First-principles data

- LaBiHfO6 in P312: DFT (r2SCAN) shear modulus 50 GPa, E 133 GPa
- GeSe2 in I2_12_12_1: r2SCAN+rVV10 shear modulus 14 GPa, E 36 GPa; vs observed: GeSe2 (amorphous): shear modulus 10 GPa, Young's modulus 27.5 GPa
- Li4Ba2Cu11 in P-3m1: r2SCAN+rVV10 shear modulus 14 GPa, E 36 GPa
- Ti20PtCu16P24Te8 in P-3m1: DFT (r2SCAN) shear modulus 55 GPa, E 138 GPa
- ZrTi35N42 in P1: DFT (r2SCAN) shear modulus 164 GPa, E 400 GPa
- Y4CuZn3 in Im-3m: DFT (r2SCAN) shear modulus 36 GPa, E 91 GPa
- Ba2HgSe2 in P4_2/mcm: r2SCAN+rVV10 shear modulus 10 GPa, E 28 GPa
- PbHf3O8 in P2: DFT (r2SCAN) shear modulus 71 GPa, E 188 GPa